Computed values

## Si-site Ge near the a-SiO2/a-InGaZnO4 interface, 0.2 Å from interface 2 in a-SiO2, coordinated by 4 O
HSE results
remark: one site in one model; shallow levels aren't counted
stable charge across the gap of amorphous InGaZnO4: 0.00 e